Simulation summary

Ba2IrZnN (P4/mmm) by r2SCAN+rVV10 => Ba-5d N(EF) per eV per Ba atom 0.54, Ir-5d N(EF) per eV per Ir atom 0.31, Zn-3d N(EF) per eV per Zn atom 0.004, N-2p N(EF) per eV per N atom 0.12
Zn2FeCr3O8 (R-3m) by r2SCAN+U => bulk modulus 195 GPa